First-principles data

PBEsol run on PtSe2, sheet, -1.5% biaxial strain in its plane finished: energy relative to the unstrained cell = 5.771 meV/atom, mean in-plane stress, positive in tension = -1.464 N/m